LaAgTa2O7 [I-4m2] by derived from the RPA on formation and cohesion (on r2SCAN's orbitals) => formation energy per oxygen atom in the random phase approximation -4.43 eV
L12-ordered Fe3Au by r²SCAN => ρ 11.21 g/cm3, signed distance to the hull of all other phases (positive above) 96 meV per atom, atomisation energy per atom 4.26 eV atom⁻¹, density of states at the Fermi level 1.04 per eV per atom